The (0001) facet of geikielite (MgTiO3) (thickness t = 18.5 Å) was studied in DFT (r2SCAN), where its conduction band minimum below the vacuum level equals 1.99 eV. Within DFT (PBEsol), a (110) slab of ordered Ga0.5Al0.5N (approximately 8 Å thick, {100} in cubic notation) is found to have a conduction band minimum below the vacuum level of 3.42 eV. Within SCAN, a 2D sheet of MnBiSbTe4 (R3m, rhombohedral) (1L nanosheet) is found to have a conduction band minimum below the vacuum level of 4.07 eV. Within PW91, the (10-10) facet of Pb2CdS2Se (P-3m1, trigonal) (thickness t = 3.6 Å) is found to have a conduction band minimum below the vacuum level of 3.97 eV. Within DFT (PBEsol), the (11-20) surface of MgHg2STe2 (P3m1) (8.9 Å film) is found to have a conduction band minimum below the vacuum level of 4.35 eV. The (101) surface of Bi2O2Se (I4/mmm) (11.1 Å film) was studied in r²SCAN+rVV10, where its conduction band minimum below the vacuum level equals 3.05 eV. Within vdW-DF-C09, a 2D sheet of ordered Hf0.6Zr0.4S2 (C2/m, monoclinic) (2-layer stack) is found to have a conduction band minimum below the vacuum level of 5.34 eV. The (110) facet of chalcopyrite ZnGeP2 (I-42d, tetragonal) (thickness t = 9.7 Å) was studied in DFT (PBE), where its conduction band minimum below the vacuum level equals 4.58 eV. When ZnGeP2 (I-42d) is measured, the electron affinity is 3.58 eV. Within hybrid DFT (HSE06), a neutral Te vacancy in a sheet of MoTe2 (36-atom cell) (remark: doubtful) is found to have a conduction band minimum below the vacuum level of 3.83 eV. The (100) surface of tetragonal WO3 (P4/ncc) (5.3 Å film) was studied in DFT (PBE), where its conduction band minimum below the vacuum level equals 5.91 eV. When WO3 (P21/c) is measured, the electron affinity is 6.4 eV. The (11-20) facet of Al2NP (P3m1, trigonal) (thickness t = 7.0 Å) was studied in DFT (PBEsol), where its conduction band minimum below the vacuum level equals 3.87 eV. Within hybrid DFT (HSE06), a 2D sheet of trigonal GeSb2Te4 (1L nanosheet) is found to have a conduction band minimum below the vacuum level of 4.04 eV.